Calculations on the aqueous cleavage of the Ge-H bond of GeH2(GeH3)-H (a cluster model of germanium) by OH⁻ with N(CH3)4⁺ (3 further explicit waters, etchant at 1 mol/L, its parts already together, direct path with no adduct) with ωB97M-V/SMD//B3LYP-D4 (remark: this method missed its lab check; no saddle was found, so a constrained structure stands in for it) yield an E(TS1) − E(separated reactants), Ge–O made and Ge–H broken of 72.7 kJ mol⁻¹.
With ωB97M-V/SMD//B3LYP-D4, we obtain for the acid-hydrolytic rupture of the Si–N linkage of Si(NHSiH3)(OH)2-NHSiH3 (a molecular model of silicon nitride) by H3O⁺ in aqueous media (3 added explicit waters, c(etchant) = 1 mol/L, along the associative path) (remark: this method missed its lab check) an electronic energy of the first saddle point (Si–O bond formation) measured from the separated reactants of -35.9 kJ mol⁻¹ and an electronic energy of INT3 (adduct) relative to the separated reactants of -48.2 kJ mol⁻¹.
With ωB97M-V/SMD//B3LYP-D4, we obtain for the aqueous cleavage of the Si-O bond of Si(OH)3-OAs(OH)2 (a cluster model of arsenic-doped oxide) by H3PO4 with H3O⁺ (associative route in 1 M pre-associated etchant with 3 extra explicit solvent waters) (remark: this method missed its lab check) an electronic energy change from the isolated reactants to the first TS (silicon–oxygen bond formation and hydrogen transfer) of -29.9 kJ mol⁻¹, a ΔE_elec of the intermediate (adduct) vs. separated reactants of -48.1 kJ mol⁻¹, a ΔE‡_elec (separated reactants → TS2, Si–O bond rupture, 2 × H transfer) of -14.8 kJ mol⁻¹ and a ΔE_el(separated reactants → product complex) of -61.7 kJ mol⁻¹.
With ωB97M-V/SMD//B3LYP-D4, we obtain for aqueous-phase scission of the yttrium–oxygen bond in Y(OH)F(H2O)-OY(OH)2(H2O) (a molecular model for Y2O3) by HF (3 additional explicit water molecules, 1 M etchant, pathway in which the metal first binds the incoming group) (remark: this method missed its lab check; includes the metal's uptake of water; the metal may hold too few waters; forms with a further bridge, which can be much lower, were left out) an electronic energy of the first saddle point (Y–F bond formation) measured from the separated reactants of -166.1 kJ mol⁻¹, a relative electronic energy of the intermediate with the bond uncleaved and a new ligand other than water at the metal center (separated reactants = 0) of -208.4 kJ mol⁻¹ and an E_el(TS2, Y–O cleavage) − E_el(separated reactants) of -159.9 kJ mol⁻¹.
Calculations on the splitting of the germanium model compound GeH(GeH3)(OH)-GeH3 at the Ge-Ge bond by the NH2O⁻ anion in water (3 added explicit waters, c(etchant) = 1 mol/L, along the associative path) with ωB97M-V/SMD//B3LYP-D4 (remark: this method missed its lab check; no saddle was found, so a constrained structure stands in for it) yield an electronic energy of the first saddle point (Ge–O bond formation) measured from the separated reactants of -31.6 kJ mol⁻¹.